First-principles data

## (1 0 0) orthorhombic V₅Si surface (space group Cmmm), t_film = 8.1 Å
optB88-vdW results
work function: 4.9 eV

## SrNiIn4 (space group Cmcm), (110) surface, 8.6 Å film
HSE06 results
work function: 3.4 eV

## (1 1 0) tetragonal CrW₄V₅ surface (space group P4/mmm), t_film = 8.5 Å
HSE06 results
work function: 4.9 eV

## Co₃Ti, film, in (0001) orientation,, thickness ~8 Å, Pt replacing the outermost Ti atoms
BEEF-vdW results
remark: doubtful
work function: 5.2 eV